r²SCAN+rVV10 gives a Cl atom (bonded to Ga of the surface; accepting 2 H bonds from O) of reacted SiCl4 (split into Cl3Si (on O) and Cl (on Ga)) on amorphous InGaZnO4 surface with OH at an areal density of 6.9 nm⁻² (coverage 0.86 per nm²) (remark: one small patch, and a learned potential made the glass; the surface is metastable, as it has a lower form; other products may be lower) a r(Cl_ads–Ga_surf) of 2.32 angstrom, a minimum H···A hydrogen-bond distance with this atom as acceptor A and O as donor of 2.23 angstrom and a height above the topmost non-hydrogen atom of the adsorbate-free surface of -0.7 angstrom. r²SCAN on r²SCAN+rVV10 geometries predicts that a surface Ru atom (bonded to 6 Al and 4 Ru, and to N of the adsorbate; 0.3 Å above the adsorbate-free surface's top heavy atom; one of 2 alike) beside intact adsorbed ZrCp(NMe2)3 on bare RuAl (110) substrate (coverage 1.00 per nm²) has a Ru Bader charge (ground state) of -1.56 e and a final-state partial charge on Ru from Bader analysis, including the charge of the core hole of -1.42 e.